Computed values

- C4H12O14P2Zn in #2: r²SCAN+rVV10 effective mass of holes in a direction inclined at 3° to [110] 2.5 mₑ, effective mass of holes in a direction inclined at 2° to [1−10] 4.5 mₑ
- InGe2SbTe5 in #156: hybrid DFT (HSE06) calculated electronic band gap 0.00 eV